compound; space group; system; theory; remark; result
(100) WRh2Co surface; Ama2; thickness t = 8.5 Å; PBEsol+DMFT; -; "largest lasting magnetic moment of any d shell in the paramagnetic regime 0.636 μB; maximum equal-time d-shell moment 1.574 μB; quasiparticle mass enhancement 1/Z 1.591"
PtAu3; -; (11-20) slab, film thickness ~7 Å, {110}-oriented with respect to the parent cubic axes, Ni in place of the outermost Au; PBEsol+DMFT; -; "largest lasting magnetic moment of any d shell in the paramagnetic regime 0.856 μB; maximum equal-time d-shell moment 1.044 μB; quasiparticle mass enhancement 1/Z 3.825"
CuMn2InSe4; I-42m; neutral O interstitial, 32-atom cell; PBEsol+DMFT; -; "largest lasting magnetic moment of any d shell in the paramagnetic regime 4.776 μB; maximum equal-time d-shell moment 4.800 μB"
MnNi2Al3; P4/mmm; -; PBEsol+DMFT; -; "largest lasting magnetic moment of any d shell in the paramagnetic regime 2.538 μB; maximum equal-time d-shell moment 2.954 μB"
Na2NiPbO4; P2/m; -; PBEsol+DMFT; -; "largest lasting magnetic moment of any d shell in the paramagnetic regime 1.889 μB; maximum equal-time d-shell moment 1.921 μB"
Sr2MnFeO6; P4/mmm; neutral Mn-on-Fe antisite, 40-atom cell; PBEsol+DMFT; -; "largest lasting magnetic moment of any d shell in the paramagnetic regime 3.632 μB; maximum equal-time d-shell moment 3.810 μB"
Ir2CoGa4; R-3m; -; PBEsol+DMFT; -; "largest lasting magnetic moment of any d shell in the paramagnetic regime 0.307 μB; maximum equal-time d-shell moment 1.426 μB"
L10 CoNi; -; -; PBEsol+DMFT; -; "largest lasting magnetic moment of any d shell in the paramagnetic regime 1.027 μB; maximum equal-time d-shell moment 1.668 μB; quasiparticle mass enhancement 1/Z 2.432"
Fe2ZnAl; I4/mmm; -; PBEsol+DMFT; -; "largest lasting magnetic moment of any d shell in the paramagnetic regime 1.827 μB; maximum equal-time d-shell moment 2.294 μB"
HfCoAl2; P4/mmm; -; PBEsol+DMFT; -; "largest lasting magnetic moment of any d shell in the paramagnetic regime 0.303 μB; maximum equal-time d-shell moment 1.357 μB"
(100) NiSeO3 surface; Pnma; thickness t = 5.8 Å; PBEsol+DMFT; not the ground state; "largest lasting magnetic moment of any d shell in the paramagnetic regime 1.894 μB; maximum equal-time d-shell moment 1.925 μB"
Fe2Co; P-3m1; Ga substituting for Co, 1 in 9; PBEsol+DMFT; -; "largest lasting magnetic moment of any d shell in the paramagnetic regime 2.046 μB; maximum equal-time d-shell moment 2.470 μB"
Rb2CrH5; P4/mmm; neutral chromium monovacancy (VCr), 32-atom simulation cell; PBEsol+DMFT; not the ground state; "largest lasting magnetic moment of any d shell in the paramagnetic regime 3.937 μB; maximum equal-time d-shell moment 4.045 μB"
V2AlC MAX phase; P6_3/mmc; sulfur dopant on a carbon site (S(C)), 1/8 substitution; PBEsol+DMFT; -; "largest lasting magnetic moment of any d shell in the paramagnetic regime 0.185 μB; maximum equal-time d-shell moment 1.833 μB"
Zr3Rh2AuAl3; P-62m; -; PBEsol+DMFT; -; "largest lasting magnetic moment of any d shell in the paramagnetic regime 0.035 μB; maximum equal-time d-shell moment 1.221 μB"
BaCuMnSe3; Cmcm; -; PBEsol+DMFT; -; "largest lasting magnetic moment of any d shell in the paramagnetic regime 4.042 μB; maximum equal-time d-shell moment 4.145 μB"
Y2RuPt3Ga4; P-4m2; -; PBEsol+DMFT; -; "largest lasting magnetic moment of any d shell in the paramagnetic regime 0.000 μB; maximum equal-time d-shell moment 1.447 μB"
τ-MnAl; -; -; PBEsol+DMFT; -; "largest lasting magnetic moment of any d shell in the paramagnetic regime 2.502 μB; maximum equal-time d-shell moment 2.924 μB"
MgTl2CoF6; Fm-3m; -; PBEsol+DMFT; -; "largest lasting magnetic moment of any d shell in the paramagnetic regime 2.929 μB; maximum equal-time d-shell moment 2.941 μB"
RuCo2GeSi2; P4mm; -; PBEsol+DMFT; -; "largest lasting magnetic moment of any d shell in the paramagnetic regime 0.297 μB; maximum equal-time d-shell moment 1.410 μB; quasiparticle mass enhancement 1/Z 1.389"
NaPdTl2F6; I4/mmm; germanium dopant on a thallium site (GeTl), 1/6 substitution; PBEsol+DMFT; -; "largest lasting magnetic moment of any d shell in the paramagnetic regime 1.815 μB; maximum equal-time d-shell moment 1.862 μB"
Cu3InO6; Cmmm; zinc dopant on a copper site (ZnCu) (4-fold site), 1/9 substitution; PBEsol+DMFT; -; "largest lasting magnetic moment of any d shell in the paramagnetic regime 0.376 μB; maximum equal-time d-shell moment 1.003 μB"
Zr2FeAl3; R-3m; Hf substituting for Zr, 1 in 8; PBEsol+DMFT; -; "largest lasting magnetic moment of any d shell in the paramagnetic regime 1.357 μB; maximum equal-time d-shell moment 2.135 μB"
CrPd5Au6; Immm; -; PBEsol+DMFT; not the ground state; "largest lasting magnetic moment of any d shell in the paramagnetic regime 4.461 μB; maximum equal-time d-shell moment 4.526 μB"
RuCoNi2; P-6m2; -; PBEsol+DMFT; -; "largest lasting magnetic moment of any d shell in the paramagnetic regime 1.038 μB; maximum equal-time d-shell moment 1.709 μB; quasiparticle mass enhancement 1/Z 2.263"
L21 TiCo2Al; -; tantalum dopant on a cobalt site (TaCo), 6.25% Ta doping; PBEsol+DMFT; -; "largest lasting magnetic moment of any d shell in the paramagnetic regime 0.340 μB; maximum equal-time d-shell moment 1.588 μB"
Fe2Pt; Fd-3m; iridium dopant on a platinum site (IrPt), 1/8 substitution; PBEsol+DMFT; -; "largest lasting magnetic moment of any d shell in the paramagnetic regime 2.144 μB; maximum equal-time d-shell moment 2.543 μB"
gamma-Nb4N3; -; -; PBEsol+DMFT; -; "largest lasting magnetic moment of any d shell in the paramagnetic regime 0.102 μB; maximum equal-time d-shell moment 1.631 μB"
rock-salt CrN; Fm-3m; -; PBEsol+DMFT; not the ground state; "largest lasting magnetic moment of any d shell in the paramagnetic regime 2.781 μB; maximum equal-time d-shell moment 3.002 μB"
MnAu3; I4/mmm; -; PBEsol+DMFT; -; "largest lasting magnetic moment of any d shell in the paramagnetic regime 3.896 μB; maximum equal-time d-shell moment 3.977 μB"
TiBr2I; Ama2; -; PBEsol+DMFT; -; "largest lasting magnetic moment of any d shell in the paramagnetic regime 0.650 μB; maximum equal-time d-shell moment 1.496 μB; quasiparticle mass enhancement 1/Z 1.691"
Ca2Ir2Ni; Immm; -; PBEsol+DMFT; -; "largest lasting magnetic moment of any d shell in the paramagnetic regime 0.142 μB; maximum equal-time d-shell moment 0.986 μB; quasiparticle mass enhancement 1/Z 1.214"